First-principles data

Formula; Case; Theory; Remark; Result
α-aluminum(III) oxide; vacancy–C complex (VO–CAl), total spin moment of 1 μB in the -2 charge state and 0 μB in the -3 charge state, with a metastable structure in the -2 charge state; DD-r2SCAN; "it has rearranged away from the named sites; the same atoms are lower as another defect; one charge is never the lowest (negative U); a lower electronic state was found; such values missed their lab check"; Franck–Condon shift d_FC in charge state -3, from the geometry of charge state -2 5.19 eV
the reaction Ru(C6H6)(chd)(g) + 3 [AlH(CH3)2]2(g) → RuAl6(s) + 2 C6H6(g) + H2(g) + 6 CH3(g) + 6 CH4(g); chd: 1,3-cyclohexadiene; ωB97M-V with measured sublimation enthalpies and rev-vdW-DF2's formation energy of the solid; this method missed its lab check; change in enthalpy on reaction, ΔH, at 298 K 5.61 eV